* VSiO3 in R-3, no. 148, bands: r2scan: r²SCAN bandwidth W of the frontier d manifold 2.47 eV, magnitude of the largest tight-binding hopping matrix element of the frontier d bands 0.766 eV, frontier d-level spread 0.06 eV